Compound  Space group  Case  Method  Result
pyrochlore Zr2Y2O7  -  -  r²SCAN  volume 13.1 Å³ per atom
ordered Mg0.5Cd0.5Sn2O3  Pm, monoclinic  -  r2SCAN+D3(BJ)  volume 17.3 Å³ per atom
W3MoO12  Pmm2  +1% biaxial strain in the (010) plane, other dimensions held  SevenNet-l3i5 (machine-learned potential)  energy relative to the unstrained cell 3.032 meV/atom; mean in-plane stress, positive in tension 3.247 GPa
C8H8OS2  P-1, triclinic  -  HSE06+D3  lattice constant a 6.917 Å; lattice constant b 7.911 Å; lattice constant c 8.096 Å; density 1.523 g/cm³; mean distance to the nearest neighbour 1.211 Å
CS2  Pna21  at 1.5 GPa  rVV10  calculated smallest direct gap 2.668 eV
SnHf4S9Se  P3m1, trigonal  -  SevenNet-l3i5+D3(BJ) (machine-learned potential)  volume 22.0 Å³ per atom
Na2TlInI4 (sodium thallium indium iodide)  Imma, orthorhombic  -  HSE06  density 4.614 g/cm³; mean distance to the nearest neighbour 3.343 Å; lattice constant a 9.614 Å; lattice constant b 9.612 Å; lattice constant c 13.60 Å; mean distance from the I site to its 6 nearest neighbours 3.403 Å
Ca2MnI6  P-31m  -  rev-vdW-DF2  lowest optical phonon at the zone centre (negative if imaginary) 33.47 cm⁻¹
Co8Pt intermetallic  I4/mmm, tetragonal  using the Co8Ni cell parameters  PBEsol+DMFT  largest lasting moment of a d shell in the paramagnet 0.695 μB; largest instantaneous moment of a d shell 1.601 μB; mass enhancement of the quasiparticles 2.077
C18H10F6  P-1, triclinic  P = 4 GPa  MVS  calculated band gap 1.28 eV
Pt7Al intermetallic  Fm-3m, cubic  -  MACE-MPA-0 (machine-learned potential)  lowest optical phonon at the zone centre (negative if imaginary) 36.42 cm⁻¹
Na2CuSbS4  Amm2  +1.5% biaxial strain in the (001) plane  r²SCAN  longest distance from Cu to its first shell of neighbours 2.445 Å; strain normal to the (001) plane -2.189 %